Computed values

* GeSi$_2$O$_6$ (space group P3$_2$): G0W0 with spin-orbit coupling theoretical E$_{gap}$ 8.40 eV
* Pd$_2$SeI$_2$ (space group P4$_1$2$_1$2): r2SCAN atomic volume 34.5 Å³/atom
* Au$_3$Ag$_3$Ge$_4$Si$_6$P$_{12}$ (space group R3m), temperature: 900, bands: hse06, carriers: holes, doping: 19: strained cells' stresses (r2SCAN) P-wave modulus M as provided to AMSET 147 GPa
* delafossite CuAlO2 (space group R-3m), temperature: 600, bands: hse06, doping: 21: Boltzmann transport at a constant relaxation time (r2SCAN's bands fitted to HSE06's, with spin-orbit coupling) Seebeck coefficient at 600 K and an electron concentration of 10²¹ cm⁻³ in the constant relaxation time approximation -110 μV K⁻¹, electron transport effective mass at 600 K and a carrier density of 10²¹ cm⁻³ 0.86 m_0, n-type Fermi surface complexity factor N$_v$*K* (10²¹ cm⁻³, 600 K) 3.6, power factor S²σ at optimal electron doping at 600 K for a relaxation time of 10 fs 39.6 μW/(cm K²), maximum n-type power factor along the best axis at 600 K (τ = 10 fs) 40.3 μW/(cm K²), best-to-worst-axis S²σ ratio at 600 K, at the electron concentration that maximises the best-axis S²σ 1.6
* Ta$_2$Au$_3$Cu$_3$Te$_8$ (space group R3m), temperature: 300: r2SCAN+rVV10 LTC in the direction of easiest heat flow at 300 K from the phonon Boltzmann equation at the r2SCAN level 2.02 W m⁻¹ K⁻¹, isotopically pure average lattice thermal conductivity at 300 K (r2SCAN, BTE) 1.98 W m⁻¹ K⁻¹, proportion of heat-carrying phonon scattering due to four-phonon interactions in an r2SCAN BTE calculation at 300 K 11.9 %, phonon mean free path at which the normalized cumulative κ$_L$ reaches 0.5 (BTE with r2SCAN, T = 300 K) 119.4 nm, aa component of the lattice thermal conductivity tensor at 300 K (BTE with r2SCAN force constants) 1.95 W m⁻¹ K⁻¹, κ$_{lat}$,b (300 K, BTE, r2SCAN) 1.95 W m⁻¹ K⁻¹
* Li12MgZn12Ga4Ge16 (space group I-43m): r2SCAN atomic volume 18.2 Å³/atom
* Sr6Ge5N2 (space group Pmmn): r2SCAN+rVV10 shear modulus 35 GPa, modulus of elasticity in tension 85 GPa
* CuAsTeSe (space group P21/c): r2SCAN ρ 5.40 g/cm³, E$_{compound}$ − E$_{competing}$ phases 7 meV atom⁻¹, cohesive energy 3.01 eV/atom
* Li3ScTi4Co2Ni3Ge5 (space group P1): Boltzmann transport at a constant relaxation time (r2SCAN's bands fitted to HSE06's, with spin-orbit coupling) conductivity mass for p-type doping of 10²¹ cm⁻³ at 600 K 1.73 m_0, S (p-type, 10²¹ cm⁻³, 600 K, constant τ) 182 μV K⁻¹, n-type Fermi surface complexity factor N$_v$*K* (10²¹ cm⁻³, 600 K) 1.5
* Pd$_3$Mn (space group I4/mmm): r2SCAN maximum on-site magnetic moment 4.23 μB, magnetization 0.00 T, absolute spin polarisation at the Fermi level 0.00 %, energy of the lowest non-ferromagnetic order relative to the ferromagnetic state -51 meV per magnetic atom; vs experimental value: Pd3Mn (tetragonal, I4/mmm): ordered moment = 4.1 μB (for Mn, 77 K)
* Zn$_3$Pt$_3$TiHf$_2$ (space group Cmcm), (001)-oriented surface: r2SCAN surface energy σ 1.70 J/m^2
* Ir$_5$Ag$_3$S$_9$ (space group C2/m): HSE06 theoretical SOC-corrected band gap 1.79 eV, ρ 8.13 g/cm³, E$_{compound}$ − E$_{competing}$ phases 48 meV atom⁻¹
* ScInSe2 (space group R-3m), temperature: 600, bands: hse06, carriers: electrons, doping: 19: strained cells' stresses (r2SCAN+rVV10) P-wave modulus M as provided to AMSET 86 GPa
* BaCaSi (space group F-43m), temperature: 300: r2SCAN+rVV10 LTC in the direction of easiest heat flow at 300 K from the phonon Boltzmann equation at the r2SCAN level 3.78 W m⁻¹ K⁻¹, isotopically pure average lattice thermal conductivity at 300 K (r2SCAN, BTE) 3.80 W m⁻¹ K⁻¹, relative weight of four-phonon processes in the scattering of heat-conducting phonons at 300 K from r2SCAN with van der Waals interactions 17 %, phonon mean free path at which the normalized cumulative κ$_L$ reaches 0.5 (BTE with r2SCAN, T = 300 K) 81.2 nm, aa component of the lattice thermal conductivity tensor at 300 K (BTE with r2SCAN force constants) 3.78 W m⁻¹ K⁻¹, κ$_{lat}$,b (300 K, BTE, r2SCAN) 3.78 W m⁻¹ K⁻¹
* InGaSe2 (space group P-6m2), temperature: 300: Boltzmann equation in r2SCAN+rVV10 directionally averaged lattice thermal conductivity κ$_L$ at 300 K from the r2SCAN phonon BTE 9.25 W m⁻¹ K⁻¹, minimum over directions of the lattice thermal conductivity κ$_l$ at 300 K from r2SCAN Boltzmann transport 0.86 W m⁻¹ K⁻¹, maximum-to-minimum directional phonon thermal conductivity ratio at 300 K from vdW-corrected r²SCAN 15.7, r2SCAN+vdW average phonon linewidth-to-frequency ratio at 300 K 0.8 %, relative coherence contribution to the lattice thermal conductivity at 300 K (BTE, r2SCAN) 0.53 %
* Pd$_3$NiO$_8$ (space group C2/m): r2SCAN aa component of the lattice thermal conductivity tensor at 300 K (BTE with r2SCAN force constants) 45.77 W m⁻¹ K⁻¹, κ$_{lat}$,b (300 K, BTE, r2SCAN) 67.85 W m⁻¹ K⁻¹, lattice thermal conductivity κ$_L$ in the c direction at 300 K from the phonon BTE with the r2SCAN functional 48.46 W m⁻¹ K⁻¹, phonon mean free path at which the normalized cumulative κ$_L$ reaches 0.5 (BTE with r2SCAN, T = 300 K) 108.6 nm, isotopically pure average lattice thermal conductivity at 300 K (r2SCAN, BTE) 58.49 W m⁻¹ K⁻¹, proportion of heat-carrying phonon scattering due to four-phonon interactions in an r2SCAN BTE calculation at 300 K 2.0 %
* BiFe2SbO6 (space group R3): r2SCAN+U (remark: without LO-TO splitting) ω$_{max}$(Γ) 686 cm-1
* Pt$_3$CaO$_6$ (space group Cmmm): r2SCAN degree of cancellation of the positive thermal expansivity contribution by negative-γ phonon modes at T = 300 K (r2SCAN meta-GGA) 1 %, lowest linear thermal expansion coefficient in any direction at 300 K (r2SCAN) 4.9 ppm/°C, maximum directional CTE α$_{max}$ (r2SCAN, 300 K) 5.6 ppm/°C
* GaIn$_2$SiSe$_3$ (space group P$\bar{3}$m1): HSE06+D3 total magnetic moment per atom 0.00 Bohr magnetons per atom
* chalcopyrite silver thioaluminate (space group I$\bar{4}$2d): r2SCAN shear modulus 21 GPa, modulus of elasticity in tension 56 GPa
* Ta$_2$PaB$_3$O$_{12}$ (space group C2/c): r2SCAN bulk modulus B 160 GPa
* La4Mg2N4S (space group P-3m1): r2SCAN+rVV10, from the optical spectrum Drude plasma frequency 3.58 eV
* Ac2Ge2O7 (space group P21/c), temperature: 300: r2SCAN LTC in the direction of easiest heat flow at 300 K from the phonon Boltzmann equation at the r2SCAN level 1.20 W m⁻¹ K⁻¹, isotopically pure average lattice thermal conductivity at 300 K (r2SCAN, BTE) 1.06 W m⁻¹ K⁻¹, proportion of heat-carrying phonon scattering due to four-phonon interactions in an r2SCAN BTE calculation at 300 K 10.7 %, phonon mean free path at which the normalized cumulative κ$_L$ reaches 0.5 (BTE with r2SCAN, T = 300 K) 14.5 nm, aa component of the lattice thermal conductivity tensor at 300 K (BTE with r2SCAN force constants) 0.95 W m⁻¹ K⁻¹, κ$_{lat}$,b (300 K, BTE, r2SCAN) 1.02 W m⁻¹ K⁻¹
* AlZnBiSe$_4$ (space group P4/nnc): r2SCAN+rVV10 total magnetic moment per atom 0.00 Bohr magnetons per atom